{"compound": "scission of surface-bound (CH₃)₂NNH₂ into surface-bound N(CH₃)₂ and NH₂ on Ir(111) predosed with F to 11.6 atoms/nm²", "system": "1.03 nm² of surface per periodic cell", "method": "rev-vdW-DF2", "remark": "this method missed its lab check on clean surfaces' barriers", "activation energy from the adsorbed reactant [eV]": 0.83, "change in apparent activation energy relative to the clean surface, both measured from the gas phase [eV]": -1.46}
{"compound": "reaction Mo(N(CH3)2)2(NH2)* → Mo(N(CH3)2)2(NH)* + H* on Mo/N-terminated β-Mo2N(001)", "method": "RPBE//rev-vdW-DF2", "activation energy from the adsorbed reactant [eV]": 1.65}
{"compound": "decomposition of surface-bound O₂ to 2 surface-bound oxygen atoms on the Rh(111) facet", "method": "optB88-vdW//rev-vdW-DF2", "remark": "the same calculation in rev-vdW-DF2 missed its lab check", "activation energy from the adsorbed reactant [eV]": 0.08, "transition-state energy referenced to the vapour-phase reactant [eV]": -1.66}
{"compound": "loss of one B atom from adsorbed BOH to the Mo(111) surface, leaving OH* and B*", "method": "rev-vdW-DF2", "remark": "this method missed its lab check", "activation energy from the adsorbed reactant [eV]": 0.66}